Computed values

Task: estimate the HSE06 hybrid DFT result for a titanium-for-hafnium substitution adjacent to a lanthanum-for-zirconium substitution in ordered Hf0.5Zr0.5O2 in Pc (an ordered alloy, in its lowest form at each charge) (remark: the pair may not be bound; the supercell may bias an open shell's anisotropy; not checked against measurements).
Answer: slope of defect formation energy vs. (001) biaxial tensile strain, charge state -3, Fermi level at VBM -274 meV/% and formation energy strain slope, uniaxial tension ∥ [100], q = -3, EF − E_VBM = 0 -12 meV/%

Task: estimate the r2SCAN meta-GGA result for a carbon-for-silicon substitution adjacent to an aluminum-for-silicon substitution in beta-Si3N4 (in its lowest form at each charge) (remark: the supercell may bias an open shell's anisotropy; not checked against measurements).
Answer: slope of the defect formation energy versus biaxial strain in the (001) plane (tensile positive) for charge state 0 -146 meV/%, rate of change of the formation energy with uniaxial-stress tensile strain along [100], q = 0, lowest value over orientations -116 meV/% and dE_f/dε for uniaxial stress ∥ [100] (ε > 0 in tension, q = 0, max. over orientations) 62 meV/%